CsLaTi2Se6 (space group #187) by PET-OMat-S (machine-learned potential) -> lowest zone-centre optic mode frequency (negative when imaginary) -85.65 cm⁻¹
In2GaAlO6 (space group #187) by PBEsol -> lowest zone-centre optic mode frequency (negative when imaginary) 87.41 cm⁻¹
Ga2AlAs3 (space group #44) by GFN1-xTB (tight binding) -> lowest zone-centre optic mode frequency (negative when imaginary) 60.85 cm⁻¹
NiNb2Se6 (space group #136) by PET-OMat-S (machine-learned potential) -> lowest zone-centre optic mode frequency (negative when imaginary) -30.68 cm⁻¹
Al3P2As (space group I-4m2) by GFN1-xTB (tight binding) -> lowest zone-centre optic mode frequency (negative when imaginary) 82.00 cm⁻¹
Ga2B3N3P2 (space group #8) by PET-OMat-S (machine-learned potential) -> lowest zone-centre optic mode frequency (negative when imaginary) -210.8 cm⁻¹
LiBiV2O7 (space group #5) by PBEsol -> lowest zone-centre optic mode frequency (negative when imaginary) 92.43 cm⁻¹
Ge3Si (space group #115) by PBE -> lowest zone-centre optic mode frequency (negative when imaginary) 85.99 cm⁻¹